First-principles data

crystal & symmetry & case & functional & remark & result \\
\hline
CSn2Pb & Pmn21 & - & OFR2 & doubtful: it includes the strain energy of another functional's geometry & energy of mixing from CPb3 and CSn3 in the Pmmn structure -13.35 meV/atom \\
Co4RuSi5 & P4/mmm & Ni_Co defect (next to 5 Co, 1 Ru and 8 Si), 1 out of 16 & PET-OMat-S (machine-learned potential) & - & substitution energy 0.3 eV \\